## ZnLi₂Cl₂Br₂ (space group Cmmm, #65)
DFT (PBEsol) results
Hill-averaged shear modulus GH: 14.46 GPa
Hill Young's modulus EH: 36.78 GPa
Poisson's ratio (Voigt–Reuss–Hill average): 0.272
polycrystalline longitudinal elastic wave velocity vl: 3.571 km s⁻¹
transverse acoustic velocity vT in polycrystalline form: 1.999 km s⁻¹

## Sn₂ZnTi₆ (space group P6̄2m, #189)
PET-MAD-S 1.6 (machine-learned potential) results
remark: doubtful: it relaxed to a cell whose proportions differ from the given one's by over 8%
Hill-averaged shear modulus GH: 35.51 GPa
Hill Young's modulus EH: 95.74 GPa
elastic modulus C11: 186.8 GPa
elastic modulus C12: 71.46 GPa
elastic modulus C13: 107.5 GPa
elastic modulus C33: 99.13 GPa

## ZnHg₄S₃Se₂ (space group R3m, #160)
DFT (PBEsol) results
Hill-averaged shear modulus GH: 16.89 GPa
Hill Young's modulus EH: 46.24 GPa
elastic modulus C11: 84.67 GPa
elastic modulus C12: 45.62 GPa
elastic modulus C13: 42.60 GPa
elastic modulus C33: 97.84 GPa

## Ta2GaC (space group R-3m)
PET-MAD-S 1.6 (machine-learned potential) results
Hill-averaged shear modulus GH: 64.71 GPa
Hill Young's modulus EH: 172.3 GPa
elastic modulus C11: 281.7 GPa
elastic modulus C12: 109.2 GPa
elastic modulus C13: 122.6 GPa
elastic modulus C33: 256.4 GPa

## HfMnF₆ (space group P1̄, #2)
DFT (PBEsol) results
Hill-averaged shear modulus GH: 23.92 GPa
Hill Young's modulus EH: 58.37 GPa
frequency of the highest optical mode at Γ in the computed cell: 640.8 cm⁻¹
max. atomic spin moment ms: 4.369 Bohr magnetons
Poisson's ratio (Voigt–Reuss–Hill average): 0.220
polycrystalline longitudinal elastic wave velocity vl: 3.984 km s⁻¹

## AlWSr₂O₆ (space group Fm3̄m, #225)
PET-MAD-S 1.6 (machine-learned potential) results
Hill-averaged shear modulus GH: 102.6 GPa
Hill Young's modulus EH: 259.3 GPa
elastic modulus C11: 310.7 GPa
elastic modulus C12: 119.7 GPa
elastic modulus C44: 107.6 GPa
frequency of the highest optical mode at Γ in the computed cell: 835.3 cm⁻¹

## HgPbSrO₂ICl (space group Cm, #8)
DFT (PBEsol) results
Hill-averaged shear modulus GH: 14.36 GPa
Hill Young's modulus EH: 37.02 GPa
Poisson's ratio (Voigt–Reuss–Hill average): 0.289
polycrystalline longitudinal elastic wave velocity vl: 2.656 km s⁻¹
transverse acoustic velocity vT in polycrystalline form: 1.447 km s⁻¹

## Zn₂NiCo₃Sc₆ (space group I4mm, #107)
r2SCAN meta-GGA results
remark: doubtful
Hill-averaged shear modulus GH: 54.29 GPa
Hill Young's modulus EH: 136.2 GPa
frequency of the highest optical mode at Γ in the computed cell: 276.4 cm⁻¹
excess enthalpy over a mechanical mixture of P4/mmm Sc₃Co₂Zn and P4/mmm Sc₃Ni₂Zn: 0.668 meV/atom
Poisson's ratio (Voigt–Reuss–Hill average): 0.254
polycrystalline longitudinal elastic wave velocity vl: 5.576 km s⁻¹